NbMo3 (P4/mmm); r²SCAN; interband ε2 averaged over 800–2500 nm 30
Sc5Sb4Se (Immm); r²SCAN; interband ε2 averaged over 800–2500 nm 9.9
YSc2Zn3 (P4/mmm); r²SCAN; interband ε2 averaged over 800–2500 nm 13
YCr2Si2C (P4/mmm); r²SCAN; interband ε2 averaged over 800–2500 nm 37
Sc4InC2S (P-6m2); r²SCAN; interband ε2 averaged over 800–2500 nm 12
Sr2Pt4As3 (I-4m2); r²SCAN; interband ε2 averaged over 800–2500 nm 21
Zr2Pt3 (Cmcm); r²SCAN; interband ε2 averaged over 800–2500 nm 28
PdPt3Ge4 (Pm); r²SCAN; interband ε2 averaged over 800–2500 nm 29
YRu2RhGa4 (R-3m); r²SCAN; interband ε2 averaged over 800–2500 nm 29
Ca2Pt3AuZn4 (P-4m2); r²SCAN; interband ε2 averaged over 800–2500 nm 45
Cr2CoB2 (Cmmm); r²SCAN; interband ε2 averaged over 800–2500 nm 33
Fe4NiPt5 (P4/mmm); r²SCAN; interband ε2 averaged over 800–2500 nm 25